Computed values

Within r²SCAN, a Pb-on-Fe substitution (6-fold site) in Fe<sub>3</sub>O<sub>4</sub> in I4<sub>1</sub>/amd (substitution level 1/12) is found to have a density of states within about 0.4 eV of the Fermi level of 0.456 states/eV per atom, a spin polarisation near the Fermi level of -93.63 %, a net spin moment of the cell of 50.05 μB and a largest spin moment on one atom of 3.946 μB.

A neutral Ca monovacancy (14-fold site) in Au<sub>3</sub>Ca<sub>2</sub>In<sub>2</sub>Pd in P3m1 (32-atom supercell, referenced to the pure elements) was studied in WC (remark: doubtful: it includes the strain energy of another functional's geometry), where its defect formation energy equals 3.75 eV.

Ba<sub>4</sub>Bi<sub>3</sub>Hg<sub>4</sub>K<sub>4</sub>Sb in P-43m was studied in GGA-PBEsol (remark: doubtful), where its mean electronic relative permittivity equals 20.04 and its long-wavelength refractive index (mean over directions) equals 4.477.

Al<sub>3</sub>AsIn<sub>4</sub>Sb<sub>6</sub> in P1 was studied in HSE, where its calculated widest gap near the Fermi level equals 0.859 eV and its calculated gap between filled and empty levels equals 0.859 eV.

Al<sub>3</sub>InMg<sub>2</sub>Te<sub>8</sub> in Pm was studied in HSE, where its mean distance from Al to its 4 nearest neighbours equals 2.661 Å and its mean distance from In to its 4 nearest neighbours equals 2.808 Å.

Within r²SCAN+D3(BJ), a sheet of HfNbSn2S8 in Pm (2 layers) is found to have a cleavage energy of 0.35 J/m².

Within r²SCAN, AlGa<sub>2</sub>Mn<sub>3</sub> (100) in Cmmm (3.8 Å thick film) is found to have a density of states within about 0.2 eV of the Fermi level of 0.537 states/eV per atom, a spin polarisation near the Fermi level of -27.31 % and a largest spin moment on one atom of 3.988 μB.

Within MACE-MPA-0 (machine-learned potential), AgGa<sub>2</sub>Pd<sub>6</sub> in Fmmm is found to have an elastic Debye temperature of 258.2 K.

A Si-on-Ge substitution in Ag<sub>3</sub>Ca<sub>4</sub>Ge in R-3m (substitution level 1/4) was studied in DFT-LDA, where its density of states within about 0.4 eV of the Fermi level equals 0.428 states/eV per atom.

Within r²SCAN, GaNiV (11-20) in P6<sub>3</sub>/mmc (4.1 Å thick film) is found to have a density of states within about 0.2 eV of the Fermi level of 1.126 states/eV per atom.

Within r²SCAN, the neutral Te self-interstitial in Co<sub>2</sub>PtTe<sub>4</sub> in Fd-3m (28-atom supercell, referenced to the pure elements) is found to have a defect formation energy of 3.21 eV.

AlCoHfIr in F-43m was studied in PET-OMat-S (machine-learned potential), where its volume equals 15.0 Å³ per atom.

AlBaFSi (100) in P4/nmm (8.4 Å thick film) was studied in HSE, where its calculated smallest direct gap equals 0.509 eV.

CuMg<sub>3</sub>Si<sub>2</sub>Y<sub>3</sub> (10-10) in P-62m (18.5 Å thick film) was studied in r²SCAN, where its calculated band gap equals 0.00 eV.

WMn2 in Fd-3m was studied in HSE, where its density of states within about 0.4 eV of the Fermi level equals 0.830 states/eV per atom.

Al<sub>4</sub>As<sub>3</sub>GaN<sub>2</sub> in R3m was studied in GGA-PBEsol, where its energy of formation equals -0.34 eV per atom.